DFT results

## Au5Ag2Cu (C2/m), neutral vacancy on the copper sublattice, calculated in a cell of 32 atoms
HISS results
density of states N(E) averaged over approximately EF ± 0.4 eV: 0.226 states/eV per atom

## 2H-YCuO2 (P63/mmc), Re substituting for Y, 1 in 8
DFT (PBEsol) results
a: 3.489 Å
lattice constant c: 11.14 Å
mean dopant–neighbour distance over the 6 closest atoms: 2.105 Å
relative change in mean atomic volume: -2.445 %

## AgZnInTe3 (Cm), (010) surface plane, 6.7-Å-thick slab
r2SCAN meta-GGA results
electron affinity χ: 4.04 eV

## LaCo4B (P6/mmm), yttrium on the lanthanum site (18-fold site), 1 out of 6
HSE03 results
density of states N(E) averaged over approximately EF ± 0.4 eV: 0.435 states/eV per atom
near-EF spin polarization: -27.12 %
cell spin magnetic moment: 29.9 Bohr magnetons
max. atomic spin moment ms: 1.946 Bohr magnetons

## Fe2MnGeN (I4/mcm), (100) surface plane, 5.1-Å-thick slab
HSE06 hybrid DFT results
remark: not the ground state
magnetic moment: 1.75 μB/atom

## YZrAs (P4/nmm), (100) surface plane, 6.1-Å-thick slab
vdW-DF-cx results
remark: doubtful: it includes the strain energy of another functional's geometry
surface energy γ: 1.70 J m⁻²

## TlAu3O6 (C2/m), 2D form, 1-layer
r²SCAN+rVV10 results
electron affinity χ: 4.80 eV

## ordered InTe0.75S0.25 (Fmm2)
HSE06 hybrid DFT results
volumetric mass density: 5.723 g/cm³
mean NN distance: 2.870 Å
a: 7.045 Å
b: 11.97 Å
lattice constant c: 12.03 Å
average distance from Te to its 2 nearest neighbors: 2.821 Å

## ZrTaSeTe3 (P3m1), neutral tellurium antisite on the selenium site, calculated in a cell of 24 atoms
r²SCAN+D3(BJ) results
density of states N(E) averaged over approximately EF ± 0.4 eV: 0.412 states/eV per atom

## YAlO3 (Pnma)
r2SCAN meta-GGA results
calculated bandgap energy: 6.25 eV

## GeO2 (Pnma), (001) surface plane, 12.2-Å-thick slab
r2SCAN meta-GGA results
surface energy γ: 1.63 J m⁻²

## Sr5Bi2O2 (P4/mmm), barium on the strontium site (12-fold site), 1 out of 20
DD-r²SCANH results
calculated largest energy gap near the Fermi level: 1.529 eV
calculated energy gap between occupied and unoccupied states: 1.529 eV